First-principles data

Crystal; Symmetry; System; Theory; Result; observed
orthorhombic Al3As2Sb; Imm2, orthorhombic; -; DFT (PBE); "lattice parameter a 4.169 Å; b lattice parameter 12.51 Å; lattice constant c 5.895 Å; ρ 3.809 g/cm³; avg. NN distance r_NN 2.515 Å; average bond length from Sb to its 4 closest atoms 2.665 Å"; -
orthorhombic HfSn2GeO8; Cmm2, orthorhombic; Bi-for-Sn substitution (site 1 of 2), substitution level 1/4; DFT (PBE); "lattice parameter a 6.761 Å; b lattice parameter 6.815 Å; lattice constant c 6.407 Å; average nearest-neighbor distance at the 6-coordinate dopant site 2.224 Å; atomic volume change ΔΩ/Ω_0 3.253 %"; -
tetragonal RuSn2; I4/mcm, tetragonal; As-for-Sn substitution, with 6.25% arsenic; DFT (PBEsol); "lattice parameter a 6.308 Å; lattice constant c 5.710 Å; average nearest-neighbor distance at the 15-coordinate dopant site 3.172 Å; atomic volume change ΔΩ/Ω_0 -1.154 %"; -
beta-silicon carbide; -; B-for-C substitution, substitution level 1/16; DFT (PBEsol); "lattice parameter a 4.379 Å; average nearest-neighbor distance at the 4-coordinate dopant site 1.942 Å; atomic volume change ΔΩ/Ω_0 1.390 %"; -
vacancy-ordered double perovskite cesium hexachlorostannate; Fm-3m, cubic; -; DFT (PBEsol); lattice parameter a 10.35 Å; a = 10.37 Å (K2PtCl6 type (J1_1))
fcc potassium; -; -; DFT (PBEsol); lattice parameter a 6.580 Å; -
orthorhombic HfSnO4; Cmmm, orthorhombic; -; DFT (PBEsol); "lattice parameter a 6.775 Å; b lattice parameter 6.827 Å; lattice constant c 3.198 Å; ρ 8.109 g/cm³; avg. NN distance r_NN 2.074 Å; average bond length from Sn to its 6 closest atoms 2.080 Å"; -
monoclinic PdTiMoS6; Cm, monoclinic; -; PBE+D3(BJ); "lattice parameter a 11.38 Å; b lattice parameter 3.145 Å; lattice constant c 9.625 Å"; -
hexagonal Na3P; P63/mmc; Si substituting for P, 1 in 6; r2SCAN meta-GGA; "lattice parameter a 4.955 Å; lattice constant c 8.891 Å; average nearest-neighbor distance at the 11-coordinate dopant site 3.119 Å; atomic volume change ΔΩ/Ω_0 2.804 %"; -
orthorhombic ordered InOCl0.5Br0.5; Pmm2, orthorhombic; -; PBE+D3(BJ); "lattice parameter a 3.607 Å; b lattice parameter 4.091 Å; lattice constant c 8.388 Å; ρ 5.058 g/cm³; avg. NN distance r_NN 2.302 Å; mean interlayer distance 8.388 Å"; -
CrTiZrN3; Imm2; -; DFT (PBE); "lattice parameter a 3.075 Å; b lattice parameter 4.396 Å; lattice constant c 9.156 Å; ρ 6.256 g/cm³; avg. NN distance r_NN 2.111 Å; minimum interatomic distance 2.071 Å"; -
chalcopyrite cadmium germanium phosphide; -; In-for-Cd substitution, substitution level 1/8; DFT (PBEsol); "lattice parameter a 5.736 Å; lattice constant c 10.90 Å; average nearest-neighbor distance at the 4-coordinate dopant site 2.554 Å; atomic volume change ΔΩ/Ω_0 1.117 %"; -
tetragonal FeCoNi; I4mm, tetragonal; Zn-for-Ni substitution, with 20% zinc; DFT (PBEsol); "lattice parameter a 2.462 Å; lattice constant c 10.67 Å; average nearest-neighbor distance at the 12-coordinate dopant site 2.507 Å; atomic volume change ΔΩ/Ω_0 1.086 %"; -
rhombohedral YBiSSe2; R3m, rhombohedral; -; PBE+D3(BJ); "lattice parameter a 4.063 Å; lattice constant c 28.13 Å; ρ 6.044 g/cm³; avg. NN distance r_NN 2.780 Å; mean interlayer distance 9.376 Å"; -
TaNbO5; P21/m; -; DFT (PBE); "lattice parameter a 3.957 Å; b lattice parameter 3.854 Å; lattice constant c 13.06 Å"; -
trigonal Sn3SiGeC3; P3m1, trigonal; -; rev-vdW-DF2; "lattice parameter a 3.265 Å; lattice constant c 14.94 Å; ρ 5.935 g/cm³; avg. NN distance r_NN 2.048 Å; mean interlayer distance 14.94 Å"; -
silver; -; film with its surfaces parallel to the (10-10) planes, ~7 Å thick; DFT (PBEsol); "lattice parameter a 2.853 Å; b lattice parameter 9.442 Å; avg. NN distance r_NN 2.830 Å; thickness between the outermost atoms 6.315 Å"; -
orthorhombic ordered W0.8Mo0.2; Fmmm, orthorhombic; -; DFT (PBEsol); "lattice parameter a 3.149 Å; b lattice parameter 4.451 Å; lattice constant c 22.30 Å; ρ 17.67 g/cm³; avg. NN distance r_NN 2.724 Å; minimum interatomic distance 2.723 Å"; -
trigonal Ga5AlN6; P3m1, trigonal; -; DFT (PBEsol); "lattice parameter a 3.171 Å; lattice constant c 15.47 Å"; -
Hf2ZrTiO8; Pm; In substituting for Hf (site 1 of 2), 1 in 4; DFT (PBEsol); "lattice parameter a 5.735 Å; b lattice parameter 3.409 Å; lattice constant c 7.331 Å; average nearest-neighbor distance at the 7-coordinate dopant site 2.211 Å; atomic volume change ΔΩ/Ω_0 1.205 %"; -
NiAs-type nickel(II) telluride; -; Co-for-Ni substitution, +0.5% biaxial strain in the (0001) plane, 1/16 doping; DFT (PBEsol); "lattice parameter a 3.993 Å; lattice constant c 5.153 Å; average nearest-neighbor distance at the 8-coordinate dopant site 2.606 Å; atomic volume change ΔΩ/Ω_0 -0.156 %"; -
rhombohedral Ba2PCl; R-3m, rhombohedral; O-for-Cl substitution, with 14.3% oxygen; DFT (PBEsol); "lattice parameter a 4.571 Å; lattice constant c 22.23 Å; average nearest-neighbor distance at the 6-coordinate dopant site 3.162 Å; atomic volume change ΔΩ/Ω_0 -2.167 %"; -
monoclinic yttrium niobate; P2/c, monoclinic; H-for-O substitution (4-fold site), substitution level 1/16; DFT (PBE); "lattice parameter a 5.133 Å; b lattice parameter 5.486 Å; lattice constant c 5.344 Å; d_avg (doped site to nearest atom) 1.948 Å; atomic volume change ΔΩ/Ω_0 0.031 %"; -
trigonal ordered In0.5Ga0.5P0.5As0.5; P3m1, trigonal; -; DFT (PBEsol); "lattice parameter a 4.056 Å; lattice constant c 6.743 Å; ρ 5.020 g/cm³; avg. NN distance r_NN 2.472 Å; minimum interatomic distance 2.445 Å"; -
TlTiPSe5; C2/m; -; DFT (PBE); "lattice parameter a 19.16 Å; b lattice parameter 7.390 Å; lattice constant c 6.961 Å; ρ 4.661 g/cm³; avg. NN distance r_NN 2.409 Å; lattice parameter β (conventional cell) 101.3 degrees"; -
η-MgZn2; P63/mmc, hexagonal; Li-for-Mg substitution, with 25% lithium; r2SCAN meta-GGA; "lattice parameter a 5.107 Å; lattice constant c 8.402 Å; average nearest-neighbor distance at the 16-coordinate dopant site 3.022 Å; atomic volume change ΔΩ/Ω_0 -1.401 %"; -
trigonal ordered Si0.5Ge0.375Sn0.125; P3m1, trigonal; -; r2SCAN meta-GGA; "lattice parameter a 3.986 Å; lattice constant c 13.18 Å"; -
rhombohedral LaAlO3; R-3c; Y substituting for La, 1 in 8; DFT (PBEsol); "lattice parameter a 5.345 Å; lattice constant c 13.00 Å; average nearest-neighbor distance at the 12-coordinate dopant site 2.636 Å; atomic volume change ΔΩ/Ω_0 -0.706 %"; -
NbMoCN; P63mc; -; DFT (PBE); "lattice parameter a 2.927 Å; lattice constant c 11.54 Å; ρ 8.334 g/cm³; avg. NN distance r_NN 2.193 Å; minimum interatomic distance 2.159 Å"; -
gray antimony (Sb); -; substitutional Te impurity, substitution level 1/32; r2SCAN meta-GGA; "lattice parameter a 4.350 Å; lattice constant c 11.55 Å; average nearest-neighbor distance at the 6-coordinate dopant site 3.227 Å; atomic volume change ΔΩ/Ω_0 -0.353 %"; -
orthorhombic Ga3PAsSb; Imm2, orthorhombic; -; DFT (PBEsol); "lattice parameter a 4.052 Å; b lattice parameter 4.053 Å; lattice constant c 17.22 Å"; -
cubic VFeCoAl; F-43m, cubic; -; DFT-LDA; "lattice parameter a 5.603 Å; ρ 7.275 g/cm³; avg. NN distance r_NN 2.426 Å; minimum interatomic distance 2.426 Å"; -